Simulation summary

Formula  Space group  System  Functional  Remark  Result
gas-phase reaction [Y(SH)3]2 → 2 Y(SH)3  -  -  PBE0-D3(BJ)  not checked against measurements  ΔH_diss at 298 K 273.5 kJ mol⁻¹; reaction entropy at a temperature of 298 K and a pressure of 1 bar 207 J/(mol K)
ZrSi2  Cmcm  (011) surface, outer planes as cut: Zr/Si/Si/Zr at depths of 0.0/0.2/0.6/0.8 Å, axes: 3.7 × 14.8 × 3.7 Å  optB88-vdW//rev-vdW-DF2  not checked against measurements  specific surface energy (at mid-range chemical potentials) 1.84 J/m2